InAlO3 (#160), -1.5% biaxial strain parallel to (0001) | rev-vdW-DF2 | calculated minimum direct band gap: 2.552 eV